DFT results

NbTa4C5 in R-3m, No. 166, -3% strain applied along the [0001] axis / SevenNet-0 (machine-learned potential) / V/N 11 Å^3/atom
AlW2N in P6_3/mmc, No. 194 / PET-OMat-S (machine-learned potential) / C44 107.2 GPa
Au3In2Bi in C2/m / r2SCAN (remark: doubtful: it includes the strain energy of another functional's geometry) / formation energy 0.0 eV per atom
CoRh in R-3m, No. 166 / PBEsol (remark: doubtful) / total magnetic moment per atom 1.1 Bohr magnetons per atom
rock-salt strontium monotelluride / CHGNet 0.3.0 (machine-learned potential) / V/N 38 Å^3/atom
TaCrSe2Te2 in P-6m2, No. 187 / PBEsol (remark: not the ground state) / total magnetic moment per atom 0.3 Bohr magnetons per atom
ferruccite (sodium fluoborate) in Cmcm, No. 63, under biaxial strain of +2% in the (001) plane, other dimensions fixed / PBE / average nearest-neighbor distance 1.572 angstrom / d_min(B–first shell) 1.416 angstrom / longest center-to-vertex distance in the B coordination polyhedron 1.423 angstrom
WTiO4 in Cmmm, -1% biaxial strain in the (100) plane / PBE / D(E) averaged from about 0.2 eV below to about 0.2 eV above EF 0.603 states/eV per atom / strain energy per atom 3.830 meV atom⁻¹ / direction-averaged in-plane stress σip (positive for tension) -5.707 GPa
wurtzite SiGe in P6_3mc, No. 186, (11-20) in-plane biaxial strain of -2.4% / Tersoff (force field) / strain energy per atom 14.98 meV atom⁻¹ / direction-averaged in-plane stress σip (positive for tension) -4.850 GPa
WHf3O8 in Cmmm, No. 65, (001) in-plane biaxial strain of -1.5% / PBE / unit-cell parameter a 6.720 angstrom / lattice constant b 6.801 angstrom / cell parameter along the c axis 6.430 angstrom / mass density 9.575 g cm⁻³ / average nearest-neighbor distance 2.045 angstrom / d_min(Hf–first shell) 2.056 angstrom
Al3In3Sc2N8 in Cmm2, No. 35 / PW91 / conduction-band effective mass 0.25 m0
Ge3Si in R-3m, No. 166, under biaxial strain of +1.5% in the (0001) plane, other dimensions fixed / Tersoff (force field) / strain energy per atom 6.196 meV atom⁻¹ / direction-averaged in-plane stress σip (positive for tension) 2.910 GPa
Cs2SiBrI5 in I4mm, No. 107 / PBEsol / formation energy -1.1 eV per atom
half-Heusler NiErSb in F-43m, No. 216, (001) in-plane biaxial strain of -2.25% / r2SCAN / total magnetic moment per atom 1.0 Bohr magnetons per atom
Ni2Pt3Ge2Si3 in Cmmm, No. 65 / PBE+D3(BJ) / V/N 15 Å^3/atom
GeSiO4 in P2_1/c, No. 14, +0.75% strain applied along the [001] axis / r2SCAN / unit-cell parameter a 5.115 angstrom / lattice constant b 4.293 angstrom / cell parameter along the c axis 5.143 angstrom / mass density 5.316 g cm⁻³ / average nearest-neighbor distance 1.785 angstrom / d_min(Ge–first shell) 1.861 angstrom